Ti in P6₃/mmc, freestanding (0001) thin film (t = 0.46 nm), 2 atomic layers thick, [112̄0] transport direction, T = 300 K by r2SCAN (remark: not checked against measurements; magnetic here, unlike the bulk, perhaps spuriously) → Sharvin conductance per width G_Sh/W at a Fermi-level offset of -0.2 eV 3.13 G₀/nm, Sharvin conductance per width G_Sh/W at a Fermi-level offset of -0.1 eV 2.40 G₀/nm, Sharvin conductance per width G_Sh/W at a Fermi-level offset of +0.1 eV 2.71 G₀/nm, Sharvin conductance per width G_Sh/W at a Fermi-level offset of +0.2 eV 2.92 G₀/nm
ScF₃(100) at its fivefold site, ligand transfer F* + TiCl4 → Cl* + TiFCl3, which hands Cl to a top Sc atom (originally bonded to 5 F), 1.62 nm^2 surface supercell by HSE06-D3(BJ)//r2SCAN+rVV10 (remark: not checked against measurements) → E_ads before reaction (negative = bound) -1.60 eV, reaction energy at infinite separation of both reactants and products -0.10 eV, reaction energy from the separated reactants to the adsorbed products, before desorption -0.90 eV, ΔE_des of the gaseous product 0.79 eV
a-SiO₂-coated MoS₂ monolayer, S atom (bonded to 3 Mo at 2.36 to 2.37 Å; 0.7 Å from the defect's centre; 1.7 Å into the monolayer MoS2 from the interface) at an S vacancy (charge -1; spin moment 1 μB; 1.5 Å into the monolayer MoS2 from the interface) in a stack by HSE06 ΔSCF on HSE06+D3(BJ) geometries (remark: atoms' shifts narrowly missed their lab check; one small model of the interface; the mean of any spin-split line; includes a wider rearrangement of the stack; atoms move off their sites) → chemical shift of the S 2p line relative to its mean in defect-free monolayer MoS₂ -0.41 eV
hydroxylated α-Al₂O₃(0001) surface with 15.3 bridging OH groups per nm², Cr atom (in C5CrO5; bonded to 5 C, and to O of the surface) of the adsorbed product of the step Cr(CO)6 → Cr(CO)5* + CO, θ = 0.73 nm⁻² by PBEsol ΔSCF on r2SCAN+rVV10 geometries (remark: not checked against measurements; the product may have lower forms; less sure for a transition metal in a compound) → Cr 2p3/2 BE shift from Cr with 6 bonded C neighbors in Cr(CO)₆ vapor -2.08 eV
(010)-oriented β-Ga₂O₃ with a hydroxylated surface (terminal OH: 5.8 × 10¹⁴ cm⁻², bridging OH: 5.8 × 10¹⁴ cm⁻²), O atom (in C4H10GaO3; bonded to C and O) of the adsorbed product of the step O-GaEt2* + O3 → O-GaEt(CH2CH2-OOOH)* (earlier: GaEt3 binds at O-H and loses Et as C2H6), θ = 0.73 nm⁻² by r2SCAN on r2SCAN+rVV10 geometries (remark: the product may have lower forms) → ground-state partial charge on O from Bader analysis -0.62 e
I-substituted H:Si(100)-(2×1) (1.7 I/nm² replacing H, originally one H per dimer atom), recoil ejection of SiI from the surface, SiI recoiling as a unit along the outward normal, bound to the surface by 3 Si–Si bonds, its Si initially 2.28 Å below the uppermost atom, 1.18 nm² supercell at 0 K by r2SCAN molecular dynamics (remark: not checked against measurements; it's so stretched that it may come apart) → estimated residual outward kinetic energy of SiI after escape, for a recoil energy of 34.86 eV 24.43 eV
baddeleyite-type HfO₂, Fᵢ–S_O pair, lowest-energy structure taken separately for each charge by HSE06 (remark: not checked against measurements) → relaxation volume for q = +1, E_F at the VBM 14.2 Å3, relaxation volume (charge state +1, electron reservoir at the CBM) 14.3 Å3, dE_f/dε_∥ ((001) biaxial strain, tension positive, charge state +1, E_F = E_VBM) -105 meV/%, dE^f/dε under [100] uniaxial tension, charge state +1, E_F = E_V -68 meV/%
VN in P6̄m2, Zn diffusing by the vacancy mechanism, on the V sublattice, in a pair with one V vacancy by r2SCAN (remark: not checked against measurements; a structure wasn't relaxed in its final electronic state) → solute–vacancy binding enthalpy at 0 K (positive when the pair is bound) 0.54 eV
RuO₂ in P4₂/mnm, rutile-type, pulled along [001] with all other stress components at zero by r2SCAN (remark: this method missed its lab check; in r2SCAN an instability sets in before the peak) → ideal tensile strength σ_ideal at the first Cauchy stress maximum 58.2 GPa, ideal strength to Young's modulus ratio 0.133
MgO in Fm-3m, Pt on Mg's site, net spin 2 μB at charge 0 and 1 μB at charge -1 by HISS (remark: such barriers missed their lab check, and real ones can be far lower) → electron capture barrier from Marcus theory (initial charge state 0) 0.07 eV, E_b (Marcus), hole capture, q = -1 2.49 eV
bare TiC(100), ordered monolayer of the phosphonic acid C8H19O3P (R-PO(OH)2 → RPO3H* + ½ H2, R = octyl), 3.06 molecules per nm², 2 per cell by rev-vdW-DF2 (remark: this kind of calculation missed its lab check) → ML thickness (top atom of uncoated substrate to top atom of film, leaving out H) 8.6 Å
a 4-atom Mn cluster on α-cristobalite SiO2(101) with 2.4 OSiMe3 and 2.4 OH per nm², lowest form found, unreacted with the surface by PBEsol (remark: the same calculation in r2SCAN+rVV10 missed its lab check; may include a change of the surface itself; an atom lies within the surface; rests on an intact structure that is metastable against reacting with the surface; a cluster changed between flat and heaped in this method; the flat form may be barely stable, or a saddle; its magnetic state differs between methods; the flat form isn't level) → mean adsorption energy per atom relative to free atoms (positive = exothermic) 1.47 eV, splitting energy into 2-atom + 2-atom adsorbed clusters 2.93 eV